DFT results

| crystal | space group | case | method | remark | result |
|---|---|---|---|---|---|
| ordered In0.5Ga0.5N | I-42d | +1% biaxial strain in (001), no Poisson relaxation | GFN1-xTB (tight binding) | - | energy difference ΔE with respect to the unstrained lattice 1.802 meV atom⁻¹; mean in-plane stress σ_∥ (positive = tensile) 1.887 GPa |
| ordered MgSnP1.5As0.5 | C2 | +2.25% biaxial strain in (001), no Poisson relaxation | DFT-HSE06 | - | average nearest-neighbor distance ⟨d_NN⟩ 2.567 angstrom; shortest As–X distance (X in the first shell) 2.621 angstrom; first-shell As bond distance (max.) 2.671 angstrom |
| YGa2AlN4 | Pmm2 | - | RPA@r2SCAN | - | formation energy from the elements -0.98 eV atom⁻¹ |
| Ba2In2O5 | P21/c | - | DFT-r2SCAN | without LO-TO splitting | ω_max(Γ) 826 cm^-1 |
| Hf2TaAu | P4/mmm | - | DFT-HSE06 | doubtful: it relaxed to a cell whose proportions differ from the given one's by over 8% | calculated band gap E_g 0.00 eV |
| RbScSnBr6 | P312 | - | DFT (LDA) | doubtful: it includes the strain energy of another functional's geometry | formation energy from the elements -1.68 eV atom⁻¹ |
| LaY3Pd4O10 | Pm | -1.2% (001) biaxial strain | DFT-PBEsol | - | volume per atom 12.4 Å^3/atom |
| ordered VTa0.5Nb0.5C2 | P2/m | - | DFT-r2SCAN | - | density ρ 8.714 g/cm3; average nearest-neighbor distance ⟨d_NN⟩ 2.141 angstrom; unit-cell edge length a 5.259 angstrom; lattice constant b 3.069 angstrom; lattice constant c 5.314 angstrom; lattice angle β of the conventional cell 109.7 deg |
| Si2CN4 | Aea2 | [001]–[100] shear strain: +2.25% | GW (G0W0 from r2SCAN) | - | calculated band gap E_g 6.85 eV |
| Hf2RhGa | P4/mmm | - | r2SCAN+SOC | - | calculated band gap E_g 0.00 eV |
| ordered Cs0.5Li0.5I | Immm | - | vdW-DF | doubtful | hole effective mass m_h* harmonically averaged over directions 0.989 m0 |
| ordered In0.25Ga0.25Al0.5N | R3m | - | DFT-HSE06 | - | calculated band gap E_g 2.21 eV |